Simulation summary

At the Boltzmann equation in r²SCAN level, orthorhombic Sr2Ge in Pnma (temperature: 600) shows an average lattice thermal conductivity at 600 K from the Boltzmann transport equation with r2SCAN of 0.71 W m-1 K-1, a smallest eigenvalue of the κL tensor at 600 K (r2SCAN-BTE) of 0.68 W m-1 K-1, a r2SCAN Boltzmann-transport lattice thermal conductivity anisotropy (highest/lowest direction) at 600 K of 1.10, a mean relative phonon linewidth at 600 K (BTE, r2SCAN) of 5.75 % and a wave-like tunneling fraction of the lattice thermal conductivity at 600 K from the Boltzmann transport equation with r2SCAN of 33.70 %. At the Boltzmann equation in r²SCAN level, Mg3ZnS4 in P-43m (temperature: 600) shows an average lattice thermal conductivity at 600 K from the Boltzmann transport equation with r2SCAN of 7.98 W m-1 K-1, a smallest eigenvalue of the κL tensor at 600 K (r2SCAN-BTE) of 7.98 W m-1 K-1, a r2SCAN Boltzmann-transport lattice thermal conductivity anisotropy (highest/lowest direction) at 600 K of 1.00 and a mean relative phonon linewidth at 600 K (BTE, r2SCAN) of 2.08 %. According to Boltzmann equation in r²SCAN+rVV10, AlSb in F-43m (temperature: 600) has an average lattice thermal conductivity at 600 K from the Boltzmann transport equation with r2SCAN of 22.84 W m-1 K-1, a smallest eigenvalue of the κL tensor at 600 K (r2SCAN-BTE) of 22.84 W m-1 K-1, a r2SCAN Boltzmann-transport lattice thermal conductivity anisotropy (highest/lowest direction) at 600 K of 1.00, a mean relative phonon linewidth at 600 K (BTE, r2SCAN) of 0.62 % and a wave-like tunneling fraction of the lattice thermal conductivity at 600 K from the Boltzmann transport equation with r2SCAN of 0.78 %. At the Boltzmann equation in r²SCAN level, chalcopyrite BeSiAs2 (temperature: 600) shows an average lattice thermal conductivity at 600 K from the Boltzmann transport equation with r2SCAN of 48.86 W m-1 K-1, a smallest eigenvalue of the κL tensor at 600 K (r2SCAN-BTE) of 48.63 W m-1 K-1, a r2SCAN Boltzmann-transport lattice thermal conductivity anisotropy (highest/lowest direction) at 600 K of 1.01, a mean relative phonon linewidth at 600 K (BTE, r2SCAN) of 0.62 % and a wave-like tunneling fraction of the lattice thermal conductivity at 600 K from the Boltzmann transport equation with r2SCAN of 0.85 %.